DFT results

1. Sc4PdNi3 (space group R-3m): r2SCAN-L mean density of states in a window of roughly ±0.4 eV centred on E_F 0.694 states/eV per atom